Q: What does PET-OMAD-S (machine-learned potential) give for L10 NiZn [P4/mmm, #123]?
A: The bulk modulus B_0 is 161 GPa.